Computed values

compound & system & functional & remark & result \\
\hline
tetragonal (P42/nmc) Hf$_{0.75}$Zr$_{0.25}$O$_{2}$ with uncompensated O vacancies on 1.56% of the O sites & stress-free, one quasi-random Hf24Zr8O63 cell & r2SCAN+rVV10 & not checked against measurements & shortest edge of the pseudocubic cell 5.053 Å; middle edge of the pseudocubic cell 5.053 Å; longest edge of the pseudocubic cell 5.177 Å \\
the gas-phase reaction CoI2 → CoI + I & - & ωB97M-V//PBE0-D3(BJ) & not checked against measurements; unsure, as CCSD(T) disagrees; spin-orbit coupling is treated only roughly & reaction enthalpy at 298 K 261.8 kJ/mol \\
aqueous cleavage of the Si-N bond of SiF3-NHSiH3 (a cluster model of silicon nitride) by acetic acid & 3 further explicit waters, etchant at 1 mol/L, associative path & r2SCAN-D4/SMD//B3LYP-D4 & this method missed its lab check & Gibbs energy of the fifth transition state relative to the separated reactants (Si-N breaks, 25 °C) 13.1 kJ/mol; Gibbs energy of the product complex relative to the separated reactants (25 °C) -30.8 kJ/mol \\
gas-phase conversion of CoCl$_{2}$ to Co(SiH$_{3}$)Cl via silylation by SiH$_{4}$ with release of HCl & - & transition-state theory with Eckart tunneling on CCSD(T)//ωB97X-D3(BJ) & not checked against measurements; its basis overbinds saddles with such heavy atoms, so the barrier is probably too low & log10 of the rate constant in cm³ molecule⁻¹ s⁻¹ (100 °C, high-pressure limit) -31.0; log10 of the rate constant in cm³ molecule⁻¹ s⁻¹ (200 °C, high-pressure limit) -26.8; log10 of the rate constant in cm³ molecule⁻¹ s⁻¹ (300 °C, high-pressure limit) -24.0; log10 of the rate constant in cm³ molecule⁻¹ s⁻¹ (400 °C, high-pressure limit) -22.0 \\
gaseous WO2⁻ & doublet, anion of: tungsten dioxide & ωB97X-D3(BJ) & - & harmonic wavenumber (mode 1 of 3 in ascending order) 266 cm-1; harmonic wavenumber (mode 2 of 3 in ascending order) 929 cm-1; harmonic wavenumber (mode 3 of 3 in ascending order) 1001 cm-1 \\
amorphous In-Ga-O with In:Ga = 2:1 & Ga atom (bonded to 4 O; 2.93 Å from the defect) at an O vacancy holding two H (charge +2; as one H on metal and a hydroxyl; the missing O was bonded to 3 In and 1 Ga; nearest metals In at 2.1 Å, Ga at 2.1 Å, In at 2.4 Å, In at 2.6 Å and In at 3.3 Å) & DFT (r2SCAN) & not checked against measurements; a learned potential made the glass; without the cell's charged background, about 0.2 eV higher per unit of positive charge; with the core hole its sign may differ & initial-state Ga 1s binding-energy shift (relative to its element's mean in the defect-free film) 0.25 eV; initial-state Ga 1s binding-energy shift (relative to the same atom without the defect) 0.17 eV \\
wurtzite AlN doped with 33.3% Sc on the cation sites & (0001) film at -2% biaxial strain, one quasi-random Al32Sc16N48 cell, uniform polarization reversal through the layered hexagonal structure & DFT (LDA) & the same calculation in r2SCAN+rVV10 missed its lab check; real films switch at far lower fields & intrinsic coercive field from the path's steepest slope (forward) 28.6 MV/cm; intrinsic coercive field from the path's steepest slope (backward) 28.6 MV/cm \\
bond scission in SiCl$_{3}$CH$_{3}$* yielding SiCl$_{2}$CH$_{3}$* + Cl* on hexagonal MoSi$_{2}$(10-11) terminated by Si atoms & - & r2SCAN+rVV10//rev-vdW-DF2 & the same calculation in rev-vdW-DF2 missed its lab check & activation barrier from the adsorbed reactant 0.99 eV; energy of the transition state relative to the gas-phase reactant 0.51 eV \\
OH⁻-mediated Ga–P bond scission in the GaP model cluster Ga(OH)$_{2}$(H$_{2}$O)-PH$_{2}$ in water & 2 further explicit waters, etchant at 1 mol/L, hydrolysis & PBE0-D3(BJ)/SMD//B3LYP-D4 & this method missed its lab check; the metal has fewer neighbors than in many solids, so may react far more easily than its film; the metal may hold too few waters; ωB97M-V's barriers on metals are below measured ones & Gibbs energy barrier at 25 °C (largest rise from the reactants or any minimum reached first) 96.1 kJ/mol; log10 of the Eyring rate per bond in s⁻¹ (25 °C, 1 mol/L of etchant) -4.0 \\
bare Co(0001) & reaction CoCp2 → C10H9Co* + H* (by C-H scission; CoCp2 = bis(cyclopentadienyl)cobalt) at a full inhibitor layer of aniline (bound by aniline → C6H6N* + ½ H2; 2.0 per nm²), 1.47 nm² cell, gas at 10 Pa & transition-state theory on r2SCAN+rVV10 & not checked against measurements; an unconfirmed saddle; assumes that the H is carried off; its electronic state is in doubt; the inhibitors move aside, over an unknown barrier; with estimated vibrations & log10 of the net rate per site in s⁻¹, ignoring competing reactions (150 °C) -4.1; log10 of the net rate per site in s⁻¹, ignoring competing reactions (250 °C) -3.6; log10 of the net rate per site in s⁻¹, ignoring competing reactions (350 °C) -3.2 \\
amorphous phase of InGaZnO$_{4}$ (270 K/ps quench) & O atom (bonded to 2 In and 1 Zn; 3.94 Å from the defect) at interstitial H (charge -1; as H on metal; nearest metals In at 1.8 Å, Zn at 2.1 Å, In at 2.8 Å, Ga at 3.1 Å and Zn at 3.3 Å) & HSE06 on r2SCAN geometries & such values missed their lab check; a learned potential made the glass; usually not the lowest form at this charge; includes a lasting rearrangement of the glass & quadrupole coupling C_Q of ¹⁷O 5.49 MHz \\
bare Si(100) p(2×2) surface with tilted dimers & Pt atom (in C2H6Pt; bonded to 2 C, and to 2 Si of the surface) of reacted Pt(MeCp)Me3 (split into C8H13Pt (on Si) and CH3 (on Si)), coverage 0.85 per nm² & HSE06 ΔSCF on r2SCAN+rVV10 geometries & not checked against measurements; other products may be lower; less sure for a transition metal in a compound & core-level Pt 4f7/2 binding-energy shift (relative to Pt bonded to 8 C in gaseous Pt(MeCp)Me3) -1.29 eV \\